At the TASK level, an O dangling bond (backed by one Si) with added F near the interface of SiO2 on Si(001) (depth in a-SiO₂ = 4.0 Å, relative to interface 1) (remark: one site in one model; shallow levels aren't counted; a lower structure may be missing; the passivant doesn't stay bonded at the defect; the defect moves or rebonds away from this site) shows a most stable defect charge state with the Fermi energy at the top of the silicon valence band of -1 e and a stable defect charge at the n-type limit of the Si gap (E_F = E_CBM) of -2 e. According to r2SCAN meta-GGA, an O vacancy near the interface of HfO2/SiO2 on Si(001) (model 2) (0.1 Å into the amorphous SiO2 from interface 3, the second interface of SiO2 with HfO2, at a site bonded to 1 Hf + 1 Si) (remark: one site in one model; shallow levels aren't counted; a nearby site is lower; a lower state of another sort isn't counted; includes a wider rearrangement of the stack) has a most stable defect charge state with the Fermi energy at the top of the silicon valence band of 2 e and a stable defect charge at the n-type limit of the Si gap (E_F = E_CBM) of 0.00 e.